First-principles data

rev-vdW-DF2 predicts that the band of the C-C stretch of CH3 bonded to C (mixed with the N-C stretch of CH3 bonded to N; one mode per cell) at the reacting site after the step N-Hf(NH2)(NEtMe)2* + NH3 → N-Hf(NH2)2(NEtMe)* + HNEtMe (earlier: Hf(NEtMe)4 binds at N-H and loses NEtMe as HNEtMe, then NH3 replaces the grafted group's NEtMe with NH2, releasing HNEtMe) on (0001) surface of β-Si₃N₄ bearing 6.0 NH₂ and 6.0 NH per square nanometer (1.5 nm² surface cell) (remark: the product may have lower forms) has a mean bond length ⟨r⟩ of the stretching bonds of 1.523 angstrom.
r²SCAN-D4/SMD//B3LYP-D4 with no outer waters predicts that the aqueous-phase equilibrium with reactants [Ag(C₃H₄N₂)(H₂O)₂]⁺ + C₃H₄N₂ and products [Ag(C₃H₄N₂)₂]⁺ + 2 H₂O (ligand, in any protonation state: imidazole) (remark: the same calculation in ωB97M-V/SMD missed its lab check; the method's mean absolute error on like measurements is 10.1 log units) has a log10 K_assoc at T = 25 °C of 7.4.